{"compound": "gaseous bis(cyclopentadienyl)dimethyltitanium (TiCp2Me2)", "system": "Ti atom (bonded to 12 C), single molecule in vacuum", "method": "PBEsol ΔSCF on r2SCAN+rVV10 geometries", "remark": "less sure for a transition metal in a compound", "core-level Ti 2p3/2 binding-energy shift (relative to Ti bonded to 4 Cl in gaseous TiCl4) [eV]": -3.56}